According to r²SCAN, MgRh4In3 in I4/mmm has a color coordinate L* of 78, a CIE a* of -1, a b* coordinate in CIELAB colour space of 4 and a C* of 4.
At the r²SCAN level, Cs3RbCa2F9 in P-3m1 shows a volume magnetization μ0M of 0.037 T and a spin polarization at the Fermi level of -100 %.